Within the study of adsorption in HSE06 (starting from r2SCAN's structures), Au1 Pd1 Y1(130) (No. 63) is found to have a HSE06 adsorption energy of C of 3.718 eV, a CH3 adsorption energy (HSE06) of 0.52 eV and a HSE06 adsorption energy difference E_ads(C) − E_ads(CH3) of 3.20 eV.